DFT results

* Sr2SnBiP [P21/m]: r2SCAN+rVV10 bulk modulus B 34 GPa
* sodium tetratellurite (Na2Te4O9) [P-1]: r2SCAN meta-GGA average volume of sodium atoms by Bader partitioning 8.9 Å^3, average volume of tellurium atoms by Bader partitioning 18.4 Å^3, average volume of oxygen atoms by Bader partitioning 15.9 Å^3
* Cu8Au4Ga [Pmm2]: r2SCAN meta-GGA average Bader charge of Cu 0.18 e, average Bader charge of Au -0.46 e, average Bader charge of Ga 0.36 e
* La2Mg4IrPd [Amm2]: r2SCAN meta-GGA ρλ product along the least favorable axis 37.0 ×10⁻¹⁶ Ω m²